According to PET-OMat-S (machine-learned potential), Cs3RbAg2Bi2 in Pm has a shear modulus (Hill average) of 5.35 GPa, a Young's modulus (Hill average) of 13.90 GPa and a Poisson's ratio (Hill average) of 0.299.